First-principles data

Calculations on ZnCa4O5 (space group R-3m, #166) with HSE06 yield a calculated minimum vertical gap between the valence and conduction bands of 5.04 eV.
Calculations on Ga2BaI6 (space group R3, #146) with HSE06 yield a calculated minimum vertical gap between the valence and conduction bands of 3.55 eV.
With HSE06, we obtain for InBi3Te6 (space group R3m, #160) a calculated minimum vertical gap between the valence and conduction bands of 0.96 eV.
Calculations on two-layer pseudowollastonite (calcium metasilicate) with HSE06 yield a calculated minimum vertical gap between the valence and conduction bands of 6.59 eV.